Computed values

Task: estimate the rev-vdW-DF2 result for MoOF3* → MoOF2* + F* on Mo(110) precovered with 10.7 O/nm² (supercell area of 1.12 nm²) (remark: the layer has a lower arrangement that the search missed; the layer rearranges into a higher form than its reference, and a lower one may exist).
Answer: r(Mo···F) of the scissile bond in the transition structure 2.57 Å, absolute value of the transition-state imaginary frequency, frozen slab 164 cm^-1, total net Bader charge of the adsorbed species in the TS geometry -1.33 e and zero-point energy correction to the forward activation energy -0.01 eV

Task: estimate the ωB97M-V//ωB97X-D3(BJ) result for NH3 loss from the weakly bound gas-phase complex GeCl2(NH3)⁻ to give GeCl2⁻ (remark: not checked against measurements).
Answer: 0 K dissociation energy 0.26 eV

Task: estimate the DFT (r2SCAN) result for an O atom (of a hydroxyl; neighbours Ga at 1.86 Å (which has 4 O); H at 0.974 Å; 0.97 Å from the defect) at interstitial H (charge -1; as a hydroxyl; nearest metals Ga at 2.2 Å, Ga at 2.3 Å, Ga at 2.6 Å, Zn at 2.7 Å and Ga at 2.8 Å) in amorphous InGaZnO4 quenched at 270 K/ps (remark: not checked against measurements; a learned potential made the glass; metals trap two of the electrons, and in HSE06 such forms are almost never as stable as charge +1; includes a lasting rearrangement of the glass; without the cell's charged background, about 0.2 eV higher per unit of positive charge; with the core hole its sign may differ).
Answer: O 1s BE shift (initial state only) vs. mean O BE of the defect-free film 0.32 eV and initial-state chemical shift of the O 1s XPS binding energy from the same atom's defect-free value 0.89 eV

Q: What does DFT (r2SCAN) give for the vacancy-F pair (V_O–F_O) in α-quartz SiO2 in P3221, trigonal (charge -1, atom: F with 1 Si at 1.72 Å, part of the defect)?
A: The ground-state q_Bader(F) is -0.89 e.